According to r²SCAN+rVV10, SrFe2SiP (I4mm, No. 107) has an energy of formation of -0.5 eV/atom.
According to r²SCAN, SrCa5P3At3 (Cm, No. 8) has a volume of 32 Å³/atom.